Formula	Functional	d(Al–H) in the adsorbate [angstrom]
AlH(CH3)Cl adsorbed on Al-terminated NiAl(100)	rev-vdW-DF2	1.78